[rev-vdW-DF2] hydroxyl-terminated monoclinic HfO2(-111) with 2.3 terminal and 2.3 bridged OH per nm², band of the bend of OH bonded to two Hf (the lower in wavenumber of 2 such; one mode per cell) at the reacting site before the step OH* + CF3COOH → O2CCF3* + H2O, cell covering 1.3 square nanometres (remark: such values missed their lab check in r2SCAN+rVV10): ν̃_harm = 947 cm^-1
[r²SCAN ΔSCF on r²SCAN+rVV10 geometries] SiO2(101) (α-cristobalite, single SiOH: 4.9 nm⁻²), Mo atom (in CH3Cl3Mo; bonded to C and 3 Cl, and to O of the surface) of the adsorbed product of the step O-MoCl4* + AlMe3 → O-MoMeCl3* + AlMe2Cl (earlier: MoCl5 binds at O-H and loses Cl as HCl), adsorbate coverage of 0.61 per nm² (remark: not checked against measurements; the product may have lower forms; about the mean of a spin-split line; functionals disagree widely; less sure for a transition metal in a compound): core-level Mo 3d5/2 binding-energy shift (relative to Mo bonded to 6 C in gaseous hexacarbonylmolybdenum) = 3.13 eV, initial-state part of the Mo 3d5/2 shift (relative to Mo bonded to 6 C in gaseous hexacarbonylmolybdenum) = 3.63 eV, final-state (screening) part of the Mo 3d5/2 shift (relative to Mo bonded to 6 C in gaseous hexacarbonylmolybdenum) = -0.50 eV
[RPBE] antimony diffusion along the Σ5 (310)[001] symmetric tilt grain boundary in fcc copper (remark: the same calculation in r2SCAN missed its lab check): activation energy for diffusion along [001] (including any defect formation energy) = 1.18 eV, activation energy for diffusion along [1-30] (including any defect formation energy) = 1.27 eV
[r²SCAN] AlN, (H(i)–B(Al)) defect complex, defect charge of +1: average net Bader charge of 2 aluminum atoms at a distance of 3.2 Å from the defect centre = 2.40 e, average net Bader charge of 2 aluminum atoms at a distance of 3.4 Å from the defect centre = 2.40 e